First-principles data

Compound	Case	Functional	Closest bonding distance of adsorbate Cl to surface Ge [Å]	Closest bonding distance of adsorbate Al to surface O [Å]	Maximum adsorption-induced Al–Cl bond length change [Å]
AlCl3 adsorbed on bare rutile GeO2(110)	coverage 0.93 per nm², intact	r2SCAN+rVV10	2.35	1.94	0.308